Pt on Si's site near the interface of SiO2 on Si0.75Ge0.25(001) strained to Si, in the Si₀.₇₅Ge₀.₂₅, 3.4 Å away from interface 1
functional: TASK
remark: one site in one model; one charge is only metastable
transition level above valence band of Si0.75Ge0.25 (+1/0): -0.47 eV
transition level above valence band of Si0.75Ge0.25 (-1/-2): 0.96 eV

interstitial H near the interface of HfO2/SiO2 on Si0.75Ge0.25(001) strained to Si, 0.6 Å into the Si0.75Ge0.25 from interface 1, the upper (001) face of Si0.75Ge0.25 against SiO2, bonded to 2 Si at charge +1, bonded to 1 Si at charge -1
functional: HSE06 hybrid DFT
remark: one site in one model; a metastable level; its rebonding leaves an atom further out short of a bond; this method missed its lab check
transition level above valence band of Si0.75Ge0.25 (0/-1): 0.26 eV
transition level below conduction band of Si0.75Ge0.25 (0/-1): 0.65 eV
transition level above valence band of amorphous SiO2 (0/-1): 4.48 eV
transition level below conduction band of amorphous SiO2 (0/-1): 2.99 eV
transition level above valence band of amorphous HfO2 (0/-1): 3.72 eV
transition level below conduction band of amorphous HfO2 (0/-1): 1.83 eV